Computed values

## molybdenum antimonide (Mo<sub>3</sub>Sb) (Pm-3n)
PBEsol results
compression modulus: 238 GPa

## Au6In2BiSb3 (Pm)
PET-OMat-S (machine-learned potential) results
compression modulus: 74 GPa

## Zr<sub>4</sub>PdAu intermetallic (P4/mmm)
PBEsol results
compression modulus: 134 GPa

## ordered CdS<sub>0.75</sub>Te<sub>0.25</sub> (Cm)
Stillinger-Weber (force field) results
compression modulus: 56 GPa

## sodium gold titanium telluride (NaAu<sub>3</sub>TiTe<sub>4</sub>) (P-43m)
PBEsol results
compression modulus: 42 GPa

## Ta<sub>3</sub>WMo<sub>4</sub>Ru<sub>4</sub>Pt<sub>4</sub> (Immm)
PBEsol results
compression modulus: 296 GPa

## Ca4Po3Te (Pm-3m)
r²SCAN results
compression modulus: 36 GPa

## TaSe<sub>2</sub>H (Cm)
HSE06+D3 results
compression modulus: 47 GPa

## Zn<sub>3</sub>Se<sub>2</sub>Te (P6<sub>3</sub>mc)
BEEF-vdW results
compression modulus: 48 GPa

## Cr<sub>2</sub>Co<sub>5</sub>Ni intermetallic (I4/mmm)
PET-OMat-S (machine-learned potential) results
compression modulus: 144 GPa

## ordered CoSeBr<sub>0.25</sub>Cl<sub>0.75</sub> (P1)
rVV10 results
remark: doubtful: it relaxed to a cell whose proportions differ from the given one's by over 8%
compression modulus: 40 GPa

## CaMg2Y3 (P4/mmm)
PBEsol results
compression modulus: 34 GPa

## BaSc<sub>4</sub>Al<sub>5</sub> intermetallic (P4/mmm)
PBEsol results
compression modulus: 63 GPa

## silver tin selenide (Ag<sub>2</sub>Sn<sub>3</sub>Se<sub>8</sub>) (C2/m)
PBEsol results
compression modulus: 47 GPa

## ordered BaYSb<sub>0.25</sub>As<sub>0.75</sub> (Amm2)
MACE-MPA-0 (machine-learned potential) results
compression modulus: 25 GPa

## Pd<sub>5</sub>CuGa<sub>6</sub> intermetallic (Cmmm)
PBEsol results
compression modulus: 153 GPa

## Co2Pt6Ni (Fmmm)
MACE-MPA-0 (machine-learned potential) results
compression modulus: 246 GPa

## Rh6Ni5Pt3 (Amm2)
PET-OMat-S (machine-learned potential) results
compression modulus: 216 GPa

## Ir<sub>2</sub>O<sub>2</sub>F<sub>3</sub> (C2/c)
PBEsol results
compression modulus: 143 GPa

## aluminum gallium telluride (Al<sub>2</sub>GaTe<sub>3</sub>) (C2/m)
PET-OMat-S (machine-learned potential) results
compression modulus: 46 GPa

## Sc2TiO5 (Cmcm)
PBEsol results
compression modulus: 173 GPa

## ordered WSe<sub>0.5</sub>Te<sub>1.5</sub> (Pm)
rVV10 results
compression modulus: 42 GPa

## Ta2W9Mo (P-3m1)
PBEsol results
compression modulus: 303 GPa

## BaSr3La4N4Se4 (P1)
PET-OMat-S (machine-learned potential) results
compression modulus: 41 GPa